First-principles data

Compound; Space group; Method; Result
Ag1 Ba1 Ge2; Cmcm, No. 63; r²SCAN; "smallest germanium–germanium separation d_min 2.51 Å; distance between the nearest silver and germanium atoms 2.64 Å; distance between the nearest barium and silver atoms 3.35 Å"
VSn2; P6222; r²SCAN; "vanadium 3d density of states at the Fermi energy per eV per vanadium atom 1.58; tin 5s density of states at the Fermi energy per eV per tin atom 0.092; tin 5p density of states at the Fermi energy per eV per tin atom 0.17"